Crystal, Case, Functional, Remark, Piezoelectrically stiffened longitudinal sound velocity along the c axis [km s⁻¹]
wurtzite AlN with Li on 2.08% of the cation sites and Hf on 4.17% of the cation sites, "stress-free, one quasi-random Al45Hf2LiN48 cell", r²SCAN, -, 10.06
"beryllium- and germanium-codoped wurtzite AlN, with 8.33% and 8.33% of cation sites occupied, respectively", "stress-free, Al40Be4Ge4N48 SQS supercell, one configuration", DFT-LDA, -, 10.47
"lithium- and silicon-codoped wurtzite GaN, with 8.33% and 16.7% of cation sites occupied, respectively", "stress-free, Ga36Si8Li4N48 SQS supercell, one configuration", GGA-PBEsol, not checked against measurements, 8.24
"calcium- and titanium-codoped wurtzite Al0.67Sc0.33N, with 2.08% and 2.08% of cation sites occupied, respectively", "stress-free, Al30Sc16TiCaN48 SQS supercell, one configuration", r2SCAN+rVV10, -, 8.65
Ga-substituted wurtzite AlN (16.7% cation-site substitution), "stress-free, Al40Ga8N48 SQS supercell, one configuration", GGA-PBEsol, -, 10.14
wurtzite AlN with 2.08% Ti on the cation sublattice and 2.08% C on the anion sublattice, "stress-free, Al47TiCN47 SQS supercell, one configuration", GGA-PBEsol, -, 10.67
Cd-substituted wurtzite ZnO (8.33% cation-site substitution), "stress-free, Zn44Cd4O48 SQS supercell, one configuration", r²SCAN, not checked against measurements, 6.23
"wurtzite AlN with Sc on 41.7% of the cation sites, with the dopants filling whole columns along c", "stress-free, Al28Sc20N48 cell", HSE, -, 8.55
Sc-substituted wurtzite GaN (41.7% cation-site substitution), "(0001) film, ε_xx = ε_yy = -2%, single SQS cell (Ga28Sc20N48)", r²SCAN, not checked against measurements, 7.38
"magnesium- and hafnium-codoped wurtzite GaN, with 4.17% and 4.17% of cation sites occupied, respectively", "stress-free, Ga44Mg2Hf2N48 SQS supercell, one configuration", HSE, not checked against measurements, 7.74
Sc-substituted wurtzite AlN (16.7% cation-site substitution), "stress-free, Al40Sc8N48 SQS supercell, one configuration", GGA-PBEsol, -, 9.53
"wurtzite AlN doped with O (6.25% of anion sites), charge-compensated by cation vacancies (2.08% of cation sites)", "(0001) epilayer, biaxial strain ε_∥ = -3%, cell contents Al47N45O3", r2SCAN+rVV10, not checked against measurements, 11.69
wurtzite Al0.67Sc0.33N with Ga on 8.33% of the cation sites, "(0001) film at -3% biaxial strain, one quasi-random Al28Sc16Ga4N48 cell", r2SCAN+rVV10, not checked against measurements, 9.22
Lu-substituted wurtzite GaN (33.3% cation-site substitution), "stress-free, Ga32Lu16N48 SQS supercell, one configuration", HSE, not checked against measurements, 5.74
wurtzite Al0.75Sc0.25N with La on 16.7% of the cation sites, "stress-free, one quasi-random Al28Sc12La8N48 cell", r2SCAN+rVV10, -, 7.63
La-substituted wurtzite AlN (8.33% cation-site substitution), "(0001) film, ε_xx = ε_yy = -3%, single SQS cell (Al44La4N48)", r2SCAN+rVV10, not checked against measurements, 10.22
wurtzite AlN with Lu on 41.7% of the cation sites, "stress-free, one quasi-random Al28Lu20N48 cell", r²SCAN, -, 6.02
wurtzite GaN with Ca on 25% of the cation sites and Ti on 25% of the cation sites, "stress-free, one quasi-random Ga24Ca12Ti12N48 cell", DFT-LDA, not checked against measurements, 6.68
B-substituted wurtzite AlN (4.17% cation-site substitution), "(0001) film, ε_xx = ε_yy = -3%, single SQS cell (Al46B2N48)", DFT-LDA, not checked against measurements, 11.77
wurtzite GaN with Ca on 16.7% of the cation sites and Ge on 16.7% of the cation sites, "stress-free, one quasi-random Ga32Ca8Ge8N48 cell", GGA-PBEsol, not checked against measurements, 7.10
"calcium- and hafnium-codoped wurtzite Al0.67Sc0.33N, with 2.08% and 2.08% of cation sites occupied, respectively", "stress-free, Al30Sc16HfCaN48 SQS supercell, one configuration", GGA-PBEsol, -, 8.10
"calcium- and titanium-codoped wurtzite GaN, with 12.5% and 12.5% of cation sites occupied, respectively", "stress-free, Ga36Ca6Ti6N48 SQS supercell, one configuration", GGA-PBEsol, not checked against measurements, 7.12
wurtzite Al0.75Sc0.25N with Ti on 12.5% of the cation sites and compensating vacancies on 4.17% of the cation sites, "stress-free, one quasi-random Al28Sc12Ti6N48 cell", r²SCAN, -, 8.25
wurtzite ZnS with Cd on 25% of the cation sites, "stress-free, one quasi-random Zn36Cd12S48 cell", r2SCAN+rVV10, not checked against measurements, 5.57
"magnesium- and tantalum-codoped wurtzite AlN, with 8.33% and 4.17% of cation sites occupied, respectively", "stress-free, Al42Mg4Ta2N48 SQS supercell, one configuration", DFT-LDA, -, 9.69
"zinc- and hafnium-codoped wurtzite AlN, with 12.5% and 12.5% of cation sites occupied, respectively", "stress-free, Al36Zn6Hf6N48 SQS supercell, one configuration", r2SCAN+rVV10, -, 8.06
wurtzite ZnO with 8.33% Li on the cation sublattice compensated by V_O on 4.17% of O sites, "stress-free, Zn44Li4O46 SQS supercell, one configuration", GGA-PBEsol, not checked against measurements, 6.11
"beryllium- and tin-codoped wurtzite AlN, with 4.17% and 4.17% of cation sites occupied, respectively", "stress-free, Al44Be2Sn2N48 SQS supercell, one configuration", DFT-LDA, -, 10.52
wurtzite GaN with Ca on 8.33% of the cation sites and Si on 8.33% of the cation sites, "(0001) film at -2% biaxial strain, one quasi-random Ga40Ca4Si4N48 cell", r2SCAN+rVV10, not checked against measurements, 8.19
Gd-substituted wurtzite AlN (16.7% cation-site substitution), "(0001) film, ε_xx = ε_yy = -2%, single SQS cell (Al40Gd8N48)", r²SCAN, not checked against measurements, 8.70
"magnesium- and zirconium-codoped wurtzite Al0.75Sc0.25N, with 4.17% and 4.17% of cation sites occupied, respectively", "stress-free, Al32Sc12Zr2Mg2N48 SQS supercell, one configuration", r2SCAN+rVV10, -, 8.90
Zr-doped wurtzite AlN with Zr on 6.25% of cation sites and charge-compensating vacancies on 2.08% of cation sites, "(0001) film, ε_xx = ε_yy = -2%, single SQS cell (Al44Zr3N48)", GGA-PBEsol, not checked against measurements, 10.15